{"formula": "wurtzite aluminum phosphide", "xc": "hybrid DFT (HSE06)", "computed band gap [eV]": 2.67, "measured": "AlP (F-43m): band gap 2.49 eV (300 K, indirect)"}
{"formula": "Ca1 F6 La1 Li1", "sg": "P3, #143", "xc": "hybrid DFT (HSE06)", "computed band gap [eV]": 9.92}
{"formula": "pentahydrite (MgSO4·5H2O)", "xc": "DD-r²SCANH", "computed band gap [eV]": 10.36}
{"formula": "Na3MoF6", "sg": "P21/c", "xc": "r²SCAN+U", "computed band gap [eV]": 4.38}
{"formula": "KCr3O8", "sg": "C2/m", "xc": "r²SCAN+rVV10", "computed band gap [eV]": 1.51}
{"formula": "Cd1 O3 Po1", "sg": "Pnma, #62", "xc": "r²SCAN+rVV10", "computed band gap [eV]": 3.35}
{"formula": "B2 Ca2 O7 Si1", "sg": "P21, #4", "xc": "hybrid DFT (HSE06)", "computed band gap [eV]": 7.35}
{"formula": "manganese molybdate (MnMoO4)", "sg": "I41/a, #88", "xc": "DFT (r2SCAN)", "computed band gap [eV]": 1.75}
{"formula": "Cs1 Fr2 Te2", "sg": "R-3m, #166", "xc": "hybrid DFT (HSE06)", "computed band gap [eV]": 1.90}
{"formula": "B3 Li1 Na4 O6", "sg": "Im-3m, #229", "xc": "DFT-PBE", "computed band gap [eV]": 0.00}
{"formula": "Cd2 Li3 Rh2 Sc5", "sg": "F-43m, #216", "case": "no spin", "xc": "DFT (r2SCAN)", "computed band gap [eV]": 0.00}
{"formula": "Cu1 S1 Te1 Y1", "sg": "Pnma, #62", "xc": "hybrid DFT (HSE06)", "computed band gap [eV]": 1.70}